Simulation summary

monoclinic AuPd3Cr (C2/c), (001) slab, 4.5 Å thick layer | HSE06 (remark: not the ground state) | work function 4.96 eV
tetragonal Au4La (I4/mmm), (001) slab, 4.8 Å thick layer | PBEsol (remark: doubtful) | work function 3.98 eV
tetragonal AuPdV (I4mm), (110) slab, 13.6 Å thick layer | PBEsol (remark: doubtful) | work function 4.73 eV
tetragonal Al5Ni2CoRu2 (P4mm), (110) slab, 8.3 Å thick layer | HSE06 | work function 4.91 eV